Computed values

Ru(0001) surface with a monolayer of hydrogen adsorbed at fcc hollow sites, surface Ru atom (bonded to 2 H and 9 Ru, and to C of the adsorbate; 0.1 Å above the adsorbate-free surface's top heavy atom; one of 2 alike) beside reacted CF (turned into CHF (with H from the slab, on Ru)), at a coverage of 0.99/nm² / r2SCAN+rVV10 (remark: other products may be lower) / length of the shortest ruthenium–hydrogen bond 1.83 Å / d_max(Ru–H) 1.84 Å / smallest bonded Ru–Ru distance 2.59 Å / length of the longest ruthenium–ruthenium bond 2.76 Å / Ru–C(ads) bond length 2.06 Å